Tb2FeCo3 in R-3m, (10-17) surface
functional: r2SCAN
surface energy: 1.6 J/m2

SmBi3O6 in Ia-3, (210) surface
functional: r2SCAN
surface energy: 0.5 J/m2

triclinic Na4Ge2Te5 in P-1, (001) slab
functional: r2SCAN+rVV10
surface energy: 0.3 J/m2

orthorhombic Hf2CuGe4 in Cmcm, (170) slab
functional: r2SCAN
surface energy: 1.4 J/m2

rhombohedral Ac3Rh2 in R-3c, (11-23) slab
functional: r2SCAN
surface energy: 0.8 J/m2

tetragonal RuZn8Si7Sb16 in I-4, (112) slab
functional: r2SCAN
surface energy: 0.7 J/m2

orthorhombic NiPdSi2 in Pmn21, (111) slab, no spin
functional: r2SCAN
surface energy: 1.4 J/m2

CaTi2O5 in Pmmn, (111) surface
functional: r2SCAN
surface energy: 1.0 J/m2

orthorhombic lanthanum monogermanide in Pnma, (211) slab
functional: r2SCAN
remark: perhaps lowered by a distortion
surface energy: 0.8 J/m2

D019 Co3Pt in P63/mmc, (20-21) surface
functional: r2SCAN
surface energy: 2.3 J/m2

Ag2MgGaF7 weberite, (013) slab
functional: r2SCAN
surface energy: 0.6 J/m2

monoclinic Al31BSb16P16 in C2, (210) slab
functional: r2SCAN
surface energy: 0.8 J/m2

Ruddlesden-Popper Sr3Fe2O6, (100) slab
functional: r2SCAN
surface energy: 1.0 J/m2

monoclinic Mo5C2 in C2/c, (100) slab
functional: PBEsol
surface energy: 2.7 J/m2

Cs16Hg8I7Br24Cl in Cm, (001) surface
functional: r2SCAN
surface energy: 0.1 J/m2

trigonal TiNbAlC in P-3m1, (10-11) slab
functional: r2SCAN
surface energy: 2.3 J/m2